First-principles data

Ta2La3Y3O14 [C2] by DFT (r2SCAN) => mean distance from the La site to its first shell of neighbours 2.466 Å